DFT results

Crystal, Space group, System, Theory, Remark, Result
amorphous SiO2 with 4.1 OH per nm², -, "Ru atom (bonded to 2 O of the surface) of the adsorbed product of the step O-H* + O-Ru(C5H5)* → (O)2Ru* + CpH (earlier: RuCp2 binds at O-H and loses Cp as CpH), coverage 0.69 per nm²", r2SCAN on r2SCAN+rVV10 geometries, "one small patch, and a learned potential made the glass; the surface is metastable, as it has a lower form; the product may have lower forms; less sure, as electrons probably drifted into a level that the hole pulls down", "Bader charge on Ru in the core-hole state, including the charge of the hole 1.20 e; Ru local magnetic moment (spin part, with core hole) 2.48 Bohr magnetons; change in adsorbate Bader electron population from the ground state to the core-hole state (overestimates electron transfer) 0.93"
bare Ru(0001) surface, -, "surface Ru atom (bonded to H and 9 Ru; level with the adsorbate-free surface's top heavy atom) beside intact adsorbed W(NtBu)2(NMe2)2, surface coverage 0.63 nm⁻²", r2SCAN on r2SCAN+rVV10 geometries, "partly dissociated, with a bond stretched by over 18%; at best metastable, as a reacted form is lower", "Ru Bader charge (ground state) -0.02 e; Bader charge on Ru in the core-hole state, including the charge of the hole -0.29 e"
bare Mo(110), -, "Ru atom (bonded to 6 C, and to 4 Mo of the surface) of intact adsorbed Ru(EtCp)2, coverage 0.89 per nm²", r2SCAN on r2SCAN+rVV10 geometries, "partly dissociated, with a bond stretched by over 18%", "Ru Bader charge (ground state) -0.04 e; Bader charge on Ru in the core-hole state, including the charge of the hole -0.28 e"
orthorhombic dinickel silicide, No. 62, "Ru on the Ni site (RuNi), lowest-energy inequivalent site", DFT-r2SCAN, -, Ru Bader charge -0.60 e; magnetic moment on the Ru atom 0 Bohr magnetons; relaxation volume 4.2 Å^3; d_min(Ru-Si) 2.37 Å; d_min(Ru-Ni) 2.60 Å